r2SCAN gives nickeline (NiAs) (P63/mmc) a ρλ along the worst axis of 8.87 ×10⁻¹⁶ Ω m².

r2SCAN gives NbV3W (C2/m) a ρλ along the worst axis of 8.94 ×10⁻¹⁶ Ω m² and a transport spin polarization Pt of -2 %.

r2SCAN gives ordered MgGa0.5Al1.5 (R-3m) a ρλ along the worst axis of 9.38 ×10⁻¹⁶ Ω m².

r2SCAN+rVV10 predicts that Ba2SiS (Cmcm) has a ρλ along the worst axis of 623 ×10⁻¹⁶ Ω m².

r2SCAN+rVV10 predicts that CaLaCu (I4mm) has a ρλ along the worst axis of 20.5 ×10⁻¹⁶ Ω m² and a transport spin polarization Pt of -8 %.

r2SCAN gives Pt2Cu3Ga (C2/c) a ρλ along the worst axis of 17.3 ×10⁻¹⁶ Ω m².

r2SCAN predicts that SrMg4Ir (Pmma) has a ρλ along the worst axis of 39.0 ×10⁻¹⁶ Ω m².

r2SCAN+rVV10 predicts that Ce2PdCuSb4 (P-4m2) has a ρλ along the worst axis of 44.3 ×10⁻¹⁶ Ω m².

r2SCAN predicts that Sc3CoIr2 (Cmmm) has a ρλ along the worst axis of 29.5 ×10⁻¹⁶ Ω m² and a transport spin polarization Pt of -4 %.

r2SCAN gives Fe2Rh3Al (Cmmm) a ρλ along the worst axis of 29.5 ×10⁻¹⁶ Ω m² and a transport spin polarization Pt of 53 %.

r2SCAN predicts that LaRhIrSi2 (I-4m2) has a ρλ along the worst axis of 25.9 ×10⁻¹⁶ Ω m².

r2SCAN predicts that Ni4PtZn5 (P4/mmm) has a ρλ along the worst axis of 13.3 ×10⁻¹⁶ Ω m².

r2SCAN predicts that CaPtCd (Pnma) has a ρλ along the worst axis of 19.5 ×10⁻¹⁶ Ω m².

r2SCAN predicts that Ba2CuZn3 (Fmmm) has a ρλ along the worst axis of 18.1 ×10⁻¹⁶ Ω m².

r2SCAN predicts that CaIrGa6 (P4/mmm) has a ρλ along the worst axis of 19.7 ×10⁻¹⁶ Ω m².

r2SCAN gives Zr2CuGeSi3 (Cmcm) a ρλ along the worst axis of 51.6 ×10⁻¹⁶ Ω m².

r2SCAN predicts that Rh8Pd (I4/mmm) has a ρλ along the worst axis of 4.72 ×10⁻¹⁶ Ω m².

r2SCAN gives NbW (Cmmm) a ρλ along the worst axis of 6.88 ×10⁻¹⁶ Ω m².

r2SCAN gives Ti3Zn2 (I4/mmm) a ρλ along the worst axis of 36.6 ×10⁻¹⁶ Ω m² and a transport spin polarization Pt of -4 %.

r2SCAN gives Ti6Pd5Al (Immm) a ρλ along the worst axis of 15.1 ×10⁻¹⁶ Ω m².

r2SCAN gives HfPd2Cu (Pmmn) a ρλ along the worst axis of 18.2 ×10⁻¹⁶ Ω m².

r2SCAN gives Sr2PdCu6Si (R-3m) a ρλ along the worst axis of 34.3 ×10⁻¹⁶ Ω m².

r2SCAN predicts that Cu14ZnAs (Amm2) has a ρλ along the worst axis of 14.5 ×10⁻¹⁶ Ω m².

r2SCAN predicts that HfTi2Mo (P4/mmm) has a ρλ along the worst axis of 11.9 ×10⁻¹⁶ Ω m².